Crystal; Symmetry; System; Method; Remark; Surface energy per unit area [J m⁻²]
Fe13Ge2; P-1; (0 1 0) surface plane; r2SCAN meta-GGA; -; 1.99
Ca2CdN2; I4/mmm; (1 1 0) surface plane; r²SCAN+rVV10; -; 0.79
Ag2GeHgS3Se; Cm; (1 1 -1) surface plane; r²SCAN+rVV10; perhaps lowered by a distortion; 0.45
BiPd; P63/mmc; (10-11) surface plane; r2SCAN meta-GGA; -; 0.77